DFT results

A Zn atom (neighbours O at 1.81, 1.83 and 2.15 Å; nearest metal Ga at 3.22 Å; 4.5 Å from the defect) at an O vacancy (charge +1; the missing O was bonded to 3 In and 1 Ga; nearest metals In at 2.3 Å, Ga at 2.3 Å, In at 2.4 Å, In at 2.5 Å and In at 3.6 Å) in amorphous InGaZnO4 of low density (4.75 g/cm³) was studied in r²SCAN (remark: not checked against measurements; a learned potential made the glass; the isotropic part lacks core polarization; this form is never the stable one in HSE06), where its ⁶⁷Zn Fermi contact coupling constant equals -7.7 MHz, its ⁶⁷Zn hyperfine coupling A_xx (smallest-magnitude principal value) equals -7.0 MHz, its ⁶⁷Zn hyperfine tensor eigenvalue of second-largest magnitude equals -7.7 MHz and its principal value of A(⁶⁷Zn) with the largest magnitude equals -8.3 MHz.